H/Si(111) at a coverage of one H on every top-layer Si atom, etch step (*Si)3Si• + C2F6(g) → (*Si)3SiF + CF3(CF2)(g) (the dangling bond taking F from C2F6), 1.15 nm² slab model
functional: HSE06-D3(BJ)//r2SCAN+rVV10
remark: this method missed its lab check on barriers; semilocal DFT tends to lower or remove radicals' barriers
intrinsic activation barrier (referenced to the adsorbed reactants): 1.34 eV
transition state energy ETS referenced to the free reactants: 1.18 eV
reverse barrier from the adsorbed products: 1.74 eV
overall Ea (max. rise from any state to a later one, incl. desorption): 1.34 eV